Compound  Space group  Case  Theory  Remark  Result
GdLuO3  Pnma, orthorhombic  (001)-oriented surface, 5.6 Å thick layer  PBEsol  -  net magnetic moment 1.40 μB/atom
Mg2Cu3Ge  P63/mmc, hexagonal  -  PBEsol  -  density of states within about 0.4 eV of the Fermi level 0.214 states/eV per atom
MgMoN2  P63/mmc  Fe substituting for Mo, 1 in 8  r2SCAN-L  -  net spin moment of the cell 2.08 μB; largest spin moment on one atom 2.659 μB
Ce4N2Se3  C2/c, monoclinic  (010)-oriented surface, 9.9 Å thick layer  PBEsol  -  work function 2.51 eV
C14 TiZn2  P63/mmc, hexagonal  (10-10)-oriented surface, 4.3 Å thick layer  HSE06  -  density of states within about 0.2 eV of the Fermi level 0.349 states/eV per atom; spin polarisation near the Fermi level -29.12 %; largest spin moment on one atom 1.344 μB
CaPtGeSi2  I4mm  Zn substituting for Ge, 1 in 9  HSE06  -  density of states within about 0.4 eV of the Fermi level 0.242 states/eV per atom
Y2PtGa2  C2/m  (010) surface, 6.4 Å film  HSE06  doubtful: it includes the strain energy of another functional's geometry  surface energy 1.55 J/m2
NbRu3Ge2  P4/mmm, tetragonal  neutral ruthenium vacancy defect (VRu) (13-fold site), 24 atoms/cell  r²SCAN  -  density of states within about 0.4 eV of the Fermi level 0.603 states/eV per atom
Zr2WMoS8  Pmm2  P substituting for S (next to 2 Mo and 1 Zr), 1 in 16  r2SCAN+D3(BJ)  -  substitution energy 1.53 eV
LiRhSe2  P-3m1, trigonal  (10-10)-oriented surface, 13.0 Å thick layer  r²SCAN  -  electron affinity 5.07 eV
Cs4Cl3Br  I4/mmm, tetragonal  (100)-oriented surface, 7.0 Å thick layer  HSE06  -  ionization energy 6.33 eV
Sc2PdCuAl4  Amm2, orthorhombic  (010)-oriented surface, 10.3 Å thick layer  PBEsol  -  work function 4.29 eV